Simulation summary

With v2-sregTM, we obtain for the Ti-Pd-Pt-In compound Ti3Pd2PtIn3 (P-62m) ([0001] axis strained uniaxially by +3.6%) a density of states within about 0.2 eV of the Fermi level of 0.526 states/eV per atom, a spin polarisation near the Fermi level of 23.96 % and a largest spin moment on one atom of 0.331 μB.
Calculations on the Ir-Sn compound IrSn2 (Fm-3m) (biaxial ε_∥ = -0.75%, (110) plane) with LDA yield a density of states within about 0.2 eV of the Fermi level of 0.426 states/eV per atom, a mean Fermi velocity of 7.645 10⁵ m/s, an energy relative to the unstrained cell of 1.105 meV/atom and a mean in-plane stress, positive in tension of -1.254 GPa.
With MS1, we obtain for the iridium silicide Ir3Si (I4/mcm) (biaxial ε_∥ = +3%, (001) plane) a density of states within about 0.2 eV of the Fermi level of 0.673 states/eV per atom, an energy relative to the unstrained cell of 36.96 meV/atom and a mean in-plane stress, positive in tension of 13.53 GPa.
With BLYP, we obtain for the Ta-Mo compound TaMo2 (Fd-3m) (with the lattice vectors of TaCr2) a density of states within about 0.2 eV of the Fermi level of 1.214 states/eV per atom.
With LDA, we obtain for the Mg-Pd-Zn compound Mg3Pd2Zn (Cmmm) (with the lattice vectors of Mg3Au2Zn) a density of states within about 0.2 eV of the Fermi level of 0.323 states/eV per atom.
With r2SCAN, we obtain for orthorhombic TaNi3 ([100] axis strained uniaxially by +2%) a density of states within about 0.2 eV of the Fermi level of 0.586 states/eV per atom, an energy relative to the unstrained cell of 4.456 meV/atom and a uniaxial stress, positive in tension of 6.028 GPa.
Calculations on the Y-Ru-Ga compound Y2Ru2Ga3 (C2/m) with PBEsol yield a density of states within about 0.2 eV of the Fermi level of 0.481 states/eV per atom.
With LDA, we obtain for the U-Ni-In compound UNi2In (Fm-3m) (biaxial ε_∥ = +2.4%, (001) plane) a density of states within about 0.2 eV of the Fermi level of 1.506 states/eV per atom, a mean Fermi velocity of 1.794 10⁵ m/s, an energy relative to the unstrained cell of 14.90 meV/atom and a mean in-plane stress, positive in tension of 6.196 GPa.
With PBEsol, we obtain for Mo4Cu3 (Fmmm) a density of states within about 0.2 eV of the Fermi level of 0.620 states/eV per atom.
Calculations on Sc2Hf2CoIrCu2 (P-4m2) (+4.5% biaxial strain in the (100) plane) with r2SCAN yield a density of states within about 0.2 eV of the Fermi level of 0.696 states/eV per atom, an energy relative to the unstrained cell of 40.11 meV/atom and a mean in-plane stress, positive in tension of 8.107 GPa.
With r2SCAN, we obtain for YZn4In (Cmmm) a density of states within about 0.2 eV of the Fermi level of 0.281 states/eV per atom.
Calculations on Co1 Ge1 Pt1 Si1 (P4mm) (with the lattice vectors of PtTiGeSi) with PBEsol (remark: doubtful) yield a density of states within about 0.2 eV of the Fermi level of 0.706 states/eV per atom.